DFT results

r2SCAN run on triclinic AlPtW3Mo2Ti (space group P1) finished: mean nearest-neighbour (NN) distance of tungsten for a coordination number of 14 = 2.896 Å